DFT results

Task: estimate the r²SCAN result for Au1 In2 O8 Pu1 (space group C2/m, #12).
Answer: electron effective mass along the b axis 1.9 mₑ, electron effective mass me* at 2° from the (001) normal 3.2 mₑ and electron effective mass along a direction 2° from [100] 13 mₑ

Q: What does r²SCAN give for Pd13 Sn2 (space group P-1, #2)?
A: The NN Pd–Pd separation is 2.77 Å and the minimum Pd–Sn interatomic distance is 2.78 Å.

Task: estimate the r²SCAN result for Ge4 Sc1 Ti1 (space group Amm2, #38).
Answer: average volume per atom 17.2 Å^3/atom

Q: What does r²SCAN give for Sb1 Sc4 Se1 Te2 (space group P2/m, #10)?
A: The density of states at the Fermi energy including spin-orbit interaction is 0.56 per eV per atom.

Task: estimate the r²SCAN result for Fe3Co7 (space group C2/m).
Answer: density of states at the Fermi level 0.71 per eV per atom

Task: estimate the r²SCAN result for Ge3 N2 Th4 (space group C2/m, #12).
Answer: minimum Th–N interatomic distance 2.20 Å, NN Ge–Ge separation 2.56 Å and minimum Th–Ge interatomic distance 2.97 Å

Q: What does r²SCAN give for CsRbPaO4 (space group I4mm)?
A: The average QTAIM atomic volume of Cs is 34.4 Å³, the average QTAIM atomic volume of Rb is 26.9 Å³, the average QTAIM atomic volume of Pa is 15.3 Å³ and the average QTAIM atomic volume of O is 16.6 Å³.

Task: estimate the r²SCAN result for Al1 Mo2 Sc1 (space group P4mm, #99).
Answer: NN Mo–Mo separation 2.67 Å, minimum Mo–Al interatomic distance 2.74 Å and minimum Sc–Mo interatomic distance 2.86 Å

Task: estimate the r²SCAN result for Ir7 Si4 Y3 (space group C2/m, #12).
Answer: average Y Bader charge 1.78 e, average Ir Bader charge -1.26 e and average Si Bader charge 0.86 e

Task: estimate the r²SCAN result for Sc4ZnGaO (space group Cmcm).
Answer: free-carrier plasma energy without interband screening 1.84 eV, smallest principal Drude plasma energy ħω_p 1.70 eV, lowest plasmon frequency 13.67 eV, −Re(ε)/Im(ε) at a wavelength of 633 nm 0.03, absorptance averaged over the solar spectrum in the opaque limit 45 % and luminous transmittance of a 10 nm thick film 28 %

Task: estimate the r²SCAN result for TiTaW6 (space group P4/mmm).
Answer: ΔEf -0.07 eV/atom

Task: estimate the r²SCAN result for Al5 Rh4 Zr1 (space group P4/mmm, #123).
Answer: σ_abs/V for a small spherical nanoparticle in water at λ = 400–700 nm 19 μm²/μm³ and σ_abs/V for a small spherical nanoparticle in water at λ = 700–1350 nm 5.4 μm²/μm³

Task: estimate the r²SCAN result for Ag3 Mg6 Pd1 (space group P21/m, #11).
Answer: average Mg Bader charge 1.48 e, average Pd Bader charge -3.01 e and average Ag Bader charge -1.96 e

Q: What does r²SCAN give for Nb5 Rh1 Ta6 (space group Immm, #71)?
A: The ε2 at 0.5 eV excluding the intraband (Drude) term is 103, the ε2 at 0.75 eV excluding the intraband (Drude) term is 47, the ε2 at 1 eV excluding the intraband (Drude) term is 34, the ε2 at 1.25 eV excluding the intraband (Drude) term is 33, the ε2 at 1.5 eV excluding the intraband (Drude) term is 28 and the ε2 at 2 eV excluding the intraband (Drude) term is 20.

Q: What does r2SCAN+U give for Mn5Nb(PO4)6 (space group P1)?
A: The average volume per atom is 12.6 Å^3/atom.

Q: What does r²SCAN give for Ge1 Pd4 Si3 (space group Pm, #6)?
A: The plasma energy ħω_p is 5.26 eV, the root-mean-square Fermi velocity is 8.10 ×10⁵ m/s, the λ × ρ0 is 14.8 ×10⁻¹⁶ Ω m², the ωp,min is 4.82 eV, the ħω_p (max) is 5.84 eV and the product of bulk resistivity and mean free path (ρ0λ) along the optimal axis is 11.8 ×10⁻¹⁶ Ω m².